First-principles data

[GGA-PBEsol] Ti4Fe5Al (P4/mmm), (1 1 0) facet, slab thickness = 8.2 Å: total magnetic moment per atom = 0.26 Bohr magnetons per atom